YIrSeS2 (space group No. 62), gap: HSE06, wavelength: 800, thickness: 500 by r²SCAN with independent particles and HSE06's gap, at 800 nm => refractive index at 800 nm, if that lies below the direct gap 3.63, birefringence at 800 nm, if that lies below the direct gap 0.502